r2SCAN predicts that Zr2Ni2In in P4_2/mnm has a nearest neighbours (Ni–Ni) of 2.54 Å, a nearest neighbours (Zr–Ni) of 2.66 Å and a nearest neighbours (Ni–In) of 2.84 Å.
r2SCAN gives Cu3S2 in R32 a nearest neighbours (Cu–S) of 2.32 Å.
r2SCAN predicts that YHf2Sn in Cmcm has a volume of 25.2 Å³ per atom.
r2SCAN predicts that SrY2F8 in C2 has a volume of 12.9 Å³ per atom.